According to r2SCAN, Mg on Al's site at the Al core of the 30° Shockley partial in AlSb (F-43m) (Burgers vector 1/6⟨112⟩, line along ⟨110⟩, glide plane (111), core structure: glide set, with its core atoms paired along the line, one defect per 17.5 Å of line) has a dNN(Mg), bulk, q = -1 of 2.76 Å and a Löwdin partial charge of Mg in the bulk for the -1 charge state of 1.36 e.
According to r2SCAN, Mg on Ga's site at the Ga core of the 30° Shockley partial in GaSb (F-43m) (Burgers vector 1/6⟨112⟩, line along ⟨110⟩, glide plane (111), core structure: glide set, with its core atoms paired along the line, one defect per 17.3 Å of line) has a dNN(Mg) at the dislocation core, q = -1 of 2.77 Å, a Löwdin atomic charge of Mg at the dislocation core (defect charge state -1) of 1.35 e, a distance from the dislocation core center to the most stable site, q = -1 of 3.7 Å and an excess Voronoi volume, in the undecorated dislocation core, of the lowest-energy site for defect charge -1 of 5.0 %.
At the r2SCAN level, Mg on Si's site at the threading edge (a-type) dislocation in SiC (P63mc) (4H polytype, Burgers vector 1/3⟨11-20⟩, line along [0001], glide plane (1-100), lowest core structure found, one defect per 10.1 Å of line) shows a dNN(Mg) at the dislocation core, q = 0 of 2.18 Å, a Löwdin atomic charge of Mg at the dislocation core (defect charge state 0) of 1.53 e, a distance from the dislocation core center to the most stable site, q = 0 of 0.9 Å and an excess Voronoi volume, in the undecorated dislocation core, of the lowest-energy site for defect charge 0 of 36.3 %.